{"formula": "rock salt CrN", "sg": "Fm-3m, cubic", "case": "Hf_Cr, with 25% hafnium", "xc": "DFT-PBEsol", "remark": "not the ground state", "a [Å]": 4.242, "mean dopant–neighbour distance over the 6 closest atoms [Å]": 2.121, "per-atom volume change ΔV/V0 [%]": 14.72}
{"formula": "Hf1 S6 Sn2", "case": "Ga_Sn in a sheet, on 1 of 8 sublattice sites", "xc": "r2SCAN+rVV10", "work function Φ [eV]": 7.16}
{"formula": "Mn2Ag13Bi6O18", "sg": "R3m", "case": "far pair", "xc": "DFT-HSE06", "electronic density of states near the Fermi level (within about 0.4 eV) [states/eV per atom]": 0.001, "total spin moment per cell [μ_B]": 7, "highest spin moment of any atom [μ_B]": 4.090}
{"formula": "Al2 Ni2 Sc1", "sg": "P4/nmm, tetragonal", "xc": "vdW-DF-cx", "remark": "doubtful: it includes the strain energy of another functional's geometry", "formation energy [eV/atom]": -0.52}
{"formula": "Ba3 Li1 O9 Ta2", "sg": "P-3m1, trigonal", "case": "Zr_Ta, on 1 of 6 sublattice sites", "xc": "DFT-r2SCAN", "remark": "doubtful", "ΔE_sub [eV]": 2.03}
{"formula": "ordered AuN2Te0.5Se0.5", "sg": "P1, triclinic", "xc": "r2SCAN+D3(BJ)", "K0 [GPa]": 11}
{"formula": "ordered NbAs0.375P0.625", "sg": "Cmm2, orthorhombic", "case": "neutral v_P (site 1 of 3), supercell size: 32 atoms", "xc": "DFT-r2SCAN", "mean radial shift ⟨Δr⟩ of the defect's first neighbours (negative if inward) [Å]": 0.032, "largest atomic shift in the host crystal [Å]": 0.070}
{"formula": "Mo3 S2 Se6 Ti1", "sg": "P3m1, trigonal", "xc": "GFN1-xTB (tight binding)", "remark": "doubtful: it relaxed to a cell whose proportions differ from the given one's by over 8%", "electronic density of states near the Fermi level (within about 0.4 eV) [states/eV per atom]": 0.310}
{"formula": "Al1 Ca5 Ga2", "sg": "Fmmm, orthorhombic", "case": "neutral v_Ca (8-fold site), 32-atom supercell, referenced to the pure elements", "xc": "r2SCAN+SOC", "remark": "doubtful: it includes the strain energy of another functional's geometry", "formation energy [eV]": 2.21}
{"formula": "Au2 Si2 Yb1 (100)", "sg": "I4/mmm, tetragonal", "case": "6.4 Å thick film", "xc": "HSE03", "work function Φ [eV]": 4.35}
{"formula": "Co1 Fe1 Hf1 Si2", "sg": "I-4m2, tetragonal", "case": "neutral Co_Fe, supercell size: 25 atoms", "xc": "N12", "electronic density of states near the Fermi level (within about 0.4 eV) [states/eV per atom]": 0.541}
{"formula": "ordered In0.4Al0.6P0.8Sb0.2", "sg": "R3m, rhombohedral", "xc": "DFT (LDA)", "remark": "doubtful: it includes the strain energy of another functional's geometry", "formation energy [eV/atom]": -0.30}
{"formula": "Co2 Ge4 Hf3 (010)", "sg": "C2/m, monoclinic", "case": "7.9 Å thick film", "xc": "DFT-PBEsol", "electronic density of states near the Fermi level (within about 0.2 eV) [states/eV per atom]": 0.709, "degree of spin polarisation around EF [%]": -14.08, "highest spin moment of any atom [μ_B]": 0.683}
{"formula": "C15 ZrFe2", "sg": "Fd-3m, cubic", "case": "neutral Zr_Fe, in the iron-rich limit, using a cell of 24 atoms", "xc": "MACE-MPA-0 (machine-learned potential)", "formation energy [eV]": 2.53}
{"formula": "C1 Hf2 N3 Nb2", "sg": "P4/mmm, tetragonal", "case": "neutral Hf_Nb, 32-atom supercell, referenced to the pure elements", "xc": "DFT-PBEsol", "formation energy [eV]": -1.34}
{"formula": "Ba4 Br1 H4 I3 Se4", "sg": "Cm, monoclinic", "xc": "DFT-PBEsol", "formation energy [eV/atom]": -1.29}
{"formula": "C3 Hf2 Zr2 (001)", "sg": "P-1, triclinic", "case": "5.6 Å thick film", "xc": "MS-B86bl", "electronic density of states near the Fermi level (within about 0.2 eV) [states/eV per atom]": 0.755}
{"formula": "Pd12 Sc3 Sn1", "sg": "P4/mmm, tetragonal", "case": "neutral v_Pd (site 2 of 5), 32-atom supercell, referenced to the pure elements", "xc": "r2SCAN+D3(BJ)-ATM", "formation energy [eV]": 1.21}
{"formula": "Ba1 Bi1 Cd1 P1 Sr1 (010)", "sg": "Cmc21, orthorhombic", "case": "17.0 Å thick film", "xc": "DFT-r2SCAN", "electron affinity [eV]": 2.14}
{"formula": "Cu1 H2 K1 (110)", "sg": "C2/m, monoclinic", "case": "12.5 Å thick film", "xc": "DFT-PBEsol", "surface energy [J/m^2]": 0.46}
{"formula": "D022 TaPd3", "sg": "I4/mmm", "case": "Al substituting for Ta, 1 in 9", "xc": "r2SCAN+SOC", "electronic density of states near the Fermi level (within about 0.4 eV) [states/eV per atom]": 0.369}
{"formula": "As1 Fe1 Mn1 (10-10)", "sg": "P-62m, hexagonal", "case": "5.4 Å thick film", "xc": "HISS", "work function Φ [eV]": 4.27}
{"formula": "Bi2 S3", "sg": "P-1, triclinic", "case": "neutral v_Bi (site 1 of 3), in the bismuth-rich limit, using a cell of 30 atoms", "xc": "DFT-HSE06", "remark": "doubtful: it includes the strain energy of another functional's geometry", "formation energy [eV]": 2.80}
{"formula": "ordered FeGe0.5Si0.5 (110)", "sg": "P4/mmm, tetragonal", "case": "3.9 Å thick film", "xc": "DFT-r2SCAN", "remark": "doubtful", "work function Φ [eV]": 4.66}